First-principles data

Ti3Zn2Al (Cmmm)
functional: MACE-MPA-0 (machine-learned potential)
remark: without LO-TO splitting
maximum zone-center phonon frequency (no LO-TO splitting): 306 1/cm

SrZrO3 (strontium zirconium trioxide) (Pnma, no. 62), +6.75% shear deformation between [010] and [100]
functional: r²SCAN
static relative permittivity: 38
experiment: unstrained SrZrO3 (Pnma): static permittivity = 38 (ceramic, 293 K)